With GGA-PBEsol, we obtain for monoclinic La5N4As [C2/m, no. 12] an average of the 6 shortest interatomic distances from the As site of 2.997 angstrom.

Calculations on rhombohedral AsFeNi2O6 [R3, no. 146] with GGA-PBE (remark: doubtful) yield an average of the 6 shortest interatomic distances from the As site of 1.920 angstrom.